Computed values

With DFT (r2SCAN), we obtain for Mo substituting for Si at the (131) twin boundary in C54 TiSi2 (substituting on the most compressed Si site, one solute atom per 0.73 nm², with a the shortest axis and c the longest) (remark: not checked against measurements) an energy change on moving the solute from a substitutional site in bulk TiSi₂ to the segregation site of -0.53 eV.